Simulation summary

crystal  symmetry  case  functional  remark  magnetic moment [μB/atom]
VGaCSi  P3m1, #156  -  vdW-DF-cx  -  0.11
NbCrS4  Cmmm, #65  -0.75% biaxial strain in the (001) plane  DFT (PBEsol)  -  0.41
Ti4CrAlN2  P-6m2  -  DFT (PBEsol)  -  0.29
Pt2Ni  Fm-3m, #225  -  PW91  -  0.47
WCrN2  R-3m, #166  -  DFT-LDA  not the ground state  0.63
IrCo3  Cmc21  +0.8% biaxial strain in the (001) plane  DFT (PBE)  -  1.34
SnVSe4  P2/m, #10  +3.6% uniaxial strain along [001]  DFT-LDA  -  0.03
OsCa2O4  Cmce, #64  -  rSCAN  -  0.29